DFT results

Task: estimate the PBE result for W2S3Se (#8).
Answer: hole mass (harmonic mean over directions) 0.665 m_e

Q: What does LDA give for magnesium zinc chloride (Mg2ZnCl6) (#12)?
A: The hole mass (harmonic mean over directions) is 1.256 m_e.

Q: What does PBEsol give for Zn3MoN4 (Pmn21)?
A: The hole mass (harmonic mean over directions) is 1.454 m_e.

Task: estimate the r2SCAN result for CaMgNi4O8 (I-4).
Answer: hole mass (harmonic mean over directions) 1.847 m_e, largest spin moment on one atom 0.853 μB and energy of mixing from MgNi2O4 and CaNi2O4 in the I41/a structure 17.12 meV/atom

Task: estimate the LDA result for GeBiSbTe4 (C2/m).
Answer: hole mass (harmonic mean over directions) 0.052 m_e

Task: estimate the PW91 result for indium aluminum oxide (InAlO3) (#12) (remark: doubtful).
Answer: hole mass (harmonic mean over directions) 0.774 m_e

Q: What does vdW-DF-C09 give for A-type Y2O3 (#164)?
A: The hole mass (harmonic mean over directions) is 0.870 m_e.

Task: estimate the LDA result for Ge2PBr (#31).
Answer: hole mass (harmonic mean over directions) 0.409 m_e, shear modulus (Hill average) 23.13 GPa, Young's modulus (Hill average) 56.36 GPa and Poisson's ratio (Hill average) 0.218